| Formula | Symmetry | Method | Result |
|---|---|---|---|
| NaU$_2$Se$_6$ | Immm | r2SCAN+rVV10 | U 6d PDOS per atom integrated over occupied states 2.5; U 5f PDOS per atom integrated over occupied states 2.9; occupied U 5f band centre relative to E$_F$ -0.97 eV; Se 4p PDOS per atom integrated over occupied states 4.3; occupied Se 4p band centre relative to E$_F$ -2.85 eV |
| BaMgAg$_2$ | R3m | r2SCAN meta-GGA | Ba 5p PDOS per atom integrated over occupied states 6.0; occupied Ba 5p band centre relative to E$_F$ -14.55 eV; Ag 4d PDOS per atom integrated over occupied states 9.9; occupied Ag 4d band centre relative to E$_F$ -5.01 eV |
| RbNa$_6$BiO$_6$ | R$\bar{3}$m | r2SCAN meta-GGA | O 2p PDOS per atom integrated over occupied states 5.2; mean energy of the filled oxygen 2p states measured from the valence band edge -0.96 eV |
| Cu2HgSnTe2S2 | C2 | r2SCAN+rVV10 | Sn 5p PDOS per atom integrated over occupied states 2.1; Te 5s PDOS per atom integrated over occupied states 1.8; occupied Te 5s band centre relative to E$_F$ -11.78 eV; Te 5p PDOS per atom integrated over occupied states 4.6; occupied Te 5p band centre relative to E$_F$ -3.21 eV; S 3p PDOS per atom integrated over occupied states 4.8 |
| Sc6AsS3 | P21/m | r2SCAN meta-GGA | Sc 3d PDOS per atom integrated over occupied states 2.0; occupied Sc 3d band centre relative to E$_F$ -2.23 eV; As 4s PDOS per atom integrated over occupied states 1.6; occupied As 4s band centre relative to E$_F$ -11.58 eV; As 4p PDOS per atom integrated over occupied states 4.0; occupied As 4p band centre relative to E$_F$ -3.48 eV |
| Au$_2$Zn$_4$Sn | P4$_2$/mnm | r2SCAN meta-GGA | Sn 5p PDOS per atom integrated over occupied states 2.9; occupied Sn 5p band centre relative to E$_F$ -3.26 eV |
| Y$_2$CoSi$_3$ | P6/mmm | r2SCAN meta-GGA | Y 4d PDOS per atom integrated over occupied states 2.1; occupied Y 4d band centre relative to E$_F$ -2.54 eV; Co 3d PDOS per atom integrated over occupied states 8.0; occupied Co 3d band centre relative to E$_F$ -1.42 eV; Si 3p PDOS per atom integrated over occupied states 3.0; occupied Si 3p band centre relative to E$_F$ -3.37 eV |
| Cs2FeI4 | P21/m | r2SCAN+U+rVV10 | Cs 5p PDOS per atom integrated over occupied states 6.0; mean energy of the filled cesium 5p states measured from the valence band edge -7.48 eV; Fe 3d PDOS per atom integrated over occupied states 6.3; mean energy of the filled iron 3d states measured from the valence band edge -3.75 eV; I 5p PDOS per atom integrated over occupied states 5.6; mean energy of the filled iodine 5p states measured from the valence band edge -1.29 eV |
| Y$_{10}$Sn$_3$Sb$_3$ | P$\bar{6}$2m | r2SCAN meta-GGA | Sb 5s PDOS per atom integrated over occupied states 1.5; occupied Sb 5s band centre relative to E$_F$ -10.04 eV; Sb 5p PDOS per atom integrated over occupied states 3.7; occupied Sb 5p band centre relative to E$_F$ -3.26 eV |
| Ca6Cu2Zn | Immm | r2SCAN meta-GGA | Cu 3d PDOS per atom integrated over occupied states 9.9; occupied Cu 3d band centre relative to E$_F$ -3.04 eV; Zn 3d PDOS per atom integrated over occupied states 10; occupied Zn 3d band centre relative to E$_F$ -7.05 eV |
| Ru$_5$AuAl$_6$ | Immm | r2SCAN meta-GGA | Ru 4d PDOS per atom integrated over occupied states 7.7; occupied Ru 4d band centre relative to E$_F$ -2.10 eV; Au 5d PDOS per atom integrated over occupied states 9.5; occupied Au 5d band centre relative to E$_F$ -5.93 eV; Al 3p PDOS per atom integrated over occupied states 2.0; occupied Al 3p band centre relative to E$_F$ -3.93 eV |
| Y$_8$SiBi$_3$Te$_4$ | R$\bar{3}$m | r2SCAN+rVV10 | Y 4d PDOS per atom integrated over occupied states 2.1; Si 3p PDOS per atom integrated over occupied states 3.3; occupied Si 3p band centre relative to E$_F$ -2.10 eV; Bi 6s PDOS per atom integrated over occupied states 1.6; occupied Bi 6s band centre relative to E$_F$ -11.46 eV; Bi 6p PDOS per atom integrated over occupied states 3.9 |
| BaCu$_2$F$_8$ | C2 | r2SCAN meta-GGA | Ba 5p PDOS per atom integrated over occupied states 6.0; mean energy of the filled barium 5p states measured from the valence band edge -9.14 eV; Cu 3d PDOS per atom integrated over occupied states 8.8; mean energy of the filled copper 3d states measured from the valence band edge -2.24 eV; F 2p PDOS per atom integrated over occupied states 5.6; mean energy of the filled fluorine 2p states measured from the valence band edge -2.29 eV |
| CaLa$_2$AlN | P4/mmm | r2SCAN+rVV10 | N 2p PDOS per atom integrated over occupied states 4.2; occupied N 2p band centre relative to E$_F$ -2.76 eV |
| Na$_2$AgPaS$_4$ | P2/m | r2SCAN meta-GGA | Ag 4d PDOS per atom integrated over occupied states 9.8; mean energy of the filled silver 4d states measured from the valence band edge -3.11 eV; Pa 6d PDOS per atom integrated over occupied states 2.7; Pa 5f PDOS per atom integrated over occupied states 1.7; mean energy of the filled protactinium 5f states measured from the valence band edge -1.93 eV; S 3p PDOS per atom integrated over occupied states 4.7 |
| LaRhCuGa2 | I-4m2 | r2SCAN meta-GGA | Cu 3d PDOS per atom integrated over occupied states 9.7; occupied Cu 3d band centre relative to E$_F$ -3.33 eV; Ga 4s PDOS per atom integrated over occupied states 1.2; occupied Ga 4s band centre relative to E$_F$ -6.87 eV; Ga 4p PDOS per atom integrated over occupied states 2.2; occupied Ga 4p band centre relative to E$_F$ -2.68 eV |